DFT results

| Formula | Symmetry | System | Method | Remark | Result |
|---|---|---|---|---|---|
| La3CuSiSe7 | P63 | silicon vacancy defect | HSE06 | further charges may be stable | (2+/0) transition level above the valence band 0.76 eV; (2+/0) transition level below the conduction band 1.51 eV; (0/2−) transition level above the valence band 1.20 eV; (0/2−) transition level below the conduction band 1.08 eV; (2−/4−) transition level above the valence band 1.65 eV; (2−/4−) transition level below the conduction band 0.63 eV |
| zinc oxysulfate (Zn3O(SO4)2) | P21/m | lithium substitutional on zinc, Wyckoff 2e, x = 0.37, y = 0.25, z = 0.26 | r²SCAN with HSE06 band edges | further charges may be stable | (0/1−) acceptor level above the valence band 1.32 eV; (0/1−) acceptor level below the conduction band 4.30 eV |
| Bi12GeO20 | I23 | germanium on the bismuth site | DD-RSH-CAM | - | (1+/1−) transition level above the valence band 3.10 eV; (1+/1−) transition level below the conduction band 1.17 eV |
| K4Er3ScO8 | R-3m | Zr on Sc's site | DD-RSH-CAM | further charges may be stable; 4f levels left out | (1+/0) donor level above the valence band 6.34 eV; (1+/0) donor level below the conduction band 0.97 eV |
| parawollastonite (calcium metasilicate) | P21/c | native oxygen interstitial | DD-RSH-CAM | - | (2+/1+) double donor level above the valence band 1.91 eV; (2+/1+) double donor level below the conduction band 7.21 eV; (1+/0) donor level above the valence band 3.03 eV; (1+/0) donor level below the conduction band 6.09 eV; (0/1−) acceptor level above the valence band 4.92 eV; (0/1−) acceptor level below the conduction band 4.20 eV |
| LuNbO4 | P2/c | Lu vacancy | r²SCAN with HSE06 band edges | further charges may be stable | (2+/1+) double donor level above the valence band 0.87 eV; (2+/1+) double donor level below the conduction band 4.10 eV; (1+/0) donor level above the valence band 1.13 eV; (1+/0) donor level below the conduction band 3.85 eV; (0/3−) transition level above the valence band 1.39 eV; (0/3−) transition level below the conduction band 3.58 eV |
| lanthanum copper oxyselenide (LaCuOSe) | P4/nmm | magnesium substitutional on lanthanum | HSE06 | - | (0/1−) acceptor level above the valence band 0.04 eV; (0/1−) acceptor level below the conduction band 2.68 eV |
| CdZn4Se4S | Imm2 | Al on Zn's site, site 4d at 0 0.4 0.02 | HSE06 | - | (1+/0) donor level above the valence band 2.28 eV; (1+/0) donor level below the conduction band 0.02 eV |